Simulation summary

According to DFT-PBEsol, a (100) slab of orthorhombic NiCo2Si6 (Immm) (3.8 Å thick film) has a WF of 4.6 eV.